Calculated properties

## Mo-for-Co substitution at the coincidence-site-lattice interface of CoSi₂(111) (Si-terminated) and TaN(0001) (WC-type, Ta-terminated), area per solute 0.86 nm², supercell with 7:12 surface cells, rotation angle 10.9°, in-plane strains in TaN of -2.2% and -2.2%
GGA-PBEsol results
remark: not checked against measurements; an idealized interface, with no sites tried inside the TaN
segregation energy from its most stable form, off the lattice sites beside an empty Co site, in bulk CoSi2 (negative if bound) (most stable site): -1.45 eV